cubic diamond (C), V(C)–H(i) pair, M_tot = 0 μ_B at q = +1, M_tot = 1 μ_B at q = 0 by DD-r2SCAN (remark: may be a broken-symmetry spin state; such barriers missed their lab check, and real ones can be far lower) -> classical activation energy for hole capture at charge 0, from the CC diagram 1.20 eV, Marcus barrier for hole capture in charge state 0 0.19 eV
amorphous GaZnO_x (Ga/Zn = 1/5), Zn atom (bonded to 4 O; 2.63 Å from the defect) at an O vacancy with one H 2.3 Å away (charge -1; as H on metal; the missing O was bonded to 1 Ga and 3 Zn; the metals nearest to the vacant site are Zn at 1.3 Å, Ga at 1.5 Å, Zn at 2.0 Å, Zn at 2.4 Å and Zn at 3.5 Å) by DFT (r2SCAN) (remark: such values missed their lab check; a learned potential made the glass; metals trap two of the electrons, and in HSE06 such forms are almost never as stable as charge +1; the sign means little, as η is near 1) -> electric quadrupole interaction constant C_Q(⁶⁷Zn) -17.0 MHz, ηQ 0.90
O vacancy near the interface of amorphous Al2O3 on one-layer WSe2, site in the amorphous Al2O3 film, 2.1 Å off interface 1, CN = 3 (Al) by TASK (remark: one site in one model; a metastable level in HSE06; the same calculation in HSE06 missed its lab check) -> ε(+1/0) − E_VBM (monolayer WSe2) 1.06 eV
3C-SiC [F-43m], Ag on Si's site, 3C polytype, charge +1, spin 1, about C3v symmetry, nucleus: Si with 4 C at 1.87 to 1.89 Å, 3.76 Å from the atom with the most spin, mean of 3 alike by PBEsol on HSE06 geometries -> Voronoi spin population of the atom 0.006 electrons
NO adsorbed on Rh(111) precovered with 3.0 CH2CHCH2 per nm², 1.01 nm² cell by r2SCAN+rVV10//rev-vdW-DF2 (remark: the same calculation in rev-vdW-DF2 missed its lab check on clean surfaces; the slab's lower magnetic state isn't used) -> Ead (negative = bound) -2.85 eV, change in adsorption energy relative to the clean surface (positive = weaker binding) -0.09 eV
MgAl2O4 spinel [Fd-3m], point defect Ce(Mg) by hybrid DFT (HSE06) (remark: not checked against measurements) -> emission FWHM at 300 K for electron capture in charge state +2 0.81 eV
Pca2_1 Hf0.5Zr0.5O2 (001) slab in vacuum (8 cation layers), polar c axis, alternating Hf/Zr layers, bare surfaces named for the polarization before relaxation by r2SCAN+rVV10 (remark: not checked against measurements; the film left that phase as it relaxed, and what it became depends on the search) -> ⟨M–O⟩ bond length of 4-coordinated O at the positive polar (P⁺) termination 2.24 Å, mean Bader charge qB of μ_4-O at the surface on the positive side of the polarization -1.37 e
reaction Cu(CF3C(O)CC(CF3)O)(cod)* → Cu(cod)* + CF3C(O)CC(CF3)O* on Al/Cu-terminated θ-CuAl2(101), cod: 1,5-cyclooctadiene by optB88-vdW//rev-vdW-DF2 (remark: this method puts whole depositions too far uphill) -> ΔE of reaction with adsorbates at infinite separation -0.84 eV
vacant oxygen site near the boundary between (001)-oriented SnO and its amorphous Al2O3 overlayer, z = 1.1 Å into amorphous Al2O3, with z = 0 at interface 1 by TASK (remark: one site in one model; shallow levels aren't counted) -> stable charge state for EF from EV to EC in SnO 0.00 e
monoclinic Ga2O3, Sn(Ga)–Zn(Ga) pair, energetically preferred configuration in each charge state by hybrid DFT (HSE06) (remark: the supercell may bias an open shell's anisotropy; a charge isn't stable at this strain; not checked against measurements) -> change in defect formation energy at +2% biaxial strain in the (001) plane for charge state +1, with the Fermi level at the VBM -203 meV
amorphous InGaO_x (In/Ga = 1/2), Ga atom (bonded to 5 O; 2.93 Å from the defect) at an O vacancy holding one H (charge -1; as H on metal; the missing O was bonded to 3 Ga; nearest metals Ga at 1.9 Å, Ga at 2.2 Å, Ga at 2.5 Å, Ga at 2.5 Å and Ga at 2.9 Å) by HSE06 on r2SCAN geometries (remark: such values missed their lab check; a learned potential made the glass; metals trap two of the electrons, and in HSE06 such forms are almost never as stable as charge +1; includes a lasting rearrangement of the glass) -> C_Q(⁷¹Ga) 12.3 MHz
hydroxylated monoclinic HfO2 (001) facet with 7.6 μ-OH groups per nm², C atom (in C8H24N4Ta; bonded to 3 H and N; one of 8 alike) of the adsorbed product of the step O-H* + Ta(NMe2)5 → O-Ta(NMe2)4* + HNMe2, θ = 0.95 nm⁻² by r2SCAN ΔSCF on r2SCAN+rVV10 geometries (remark: its lab check passed, but had no case like this; the product may have lower forms) -> C 1s BE (vs. E_vac of the adsorbate-free surface, one-point calibration to experiment) 290.48 eV
bare AlN(10-10), N atom (in C2H6N; bonded to 2 C, and to Al of the surface) of reacted HfCp(NMe2)3 (split into C9H17HfN2 (on Al and N) and C2H6N (on Al)), coverage 0.59 per nm² by r2SCAN on r2SCAN+rVV10 geometries (remark: other products may be lower) -> ground-state QTAIM charge of N -1.44 e, net Bader charge of the core-ionized nitrogen atom, core-hole charge included -1.29 e, Bader electrons gained by the adsorbate upon core-hole creation (overestimates the charge transfer) 0.18
orthorhombic ZrSi2 [Cmcm], (101) cleavage, C49, lattice axes ordered c < a < b, cleavage plane through a shared atomic layer, Si exposed on one side, Zr and Si on the other by RPBE on rescaled r2SCAN geometries (remark: not checked against measurements; this cut was chosen for its relaxed work, and a flat one may break fewer bonds) -> sum of the unrelaxed surface energies of the two cleavage faces (γ1 + γ2) 3.40 J/m^2, ideal cleavage strength (rigid separation, estimated at the opening where the r2SCAN stress peaks) 23.4 GPa
CF2 on the (101) surface of α-cristobalite SiO2 carrying 4.9 Si–H groups per nm², coverage 0.61 per nm², reacted: CHF2 (with H from the surface, on Si) by HSE06-D3//r2SCAN+rVV10 (remark: not checked against measurements; other products may be lower) -> reactive adsorption energy from the gas (negative if exothermic) -2.74 eV
sulfur replacing one titanium atom 1.3 Å below the silicon-terminated (021) face of C49-TiSi2, a < c < b, off-site S after relaxation by BEEF-vdW on rescaled rev-vdW-DF2 geometries (remark: the same calculation in rev-vdW-DF2 missed its lab check on pure metals; the real surface would probably be partly covered by its own adatoms; metastable, as the impurity lies lower away from the site; reference state: metastable, as a structure with a displaced host atom lies lower) -> solute segregation energy (zero at the corresponding site 4.5 Å deep, negative where this site is more stable) -1.94 eV